Calculated properties

Crystal & Symmetry & Case & Theory & B vibrational energy ħω (lowest of three modes, frozen host lattice) [meV] & Intermediate ħω of the three localized B modes in a rigid host lattice [meV] & Vibrational quantum hν of B in a rigid host (stiffest of three modes) [meV] \\
\hline
cobalt silicide CoSi$_{2}$ & Fm$\bar{3}$m, cubic & bound B–vacancy pair, with the vacancy on the Co site,, boron with 8 Si in its first coordination shell & DFT-r2SCAN & 50 & 50 & 50 \\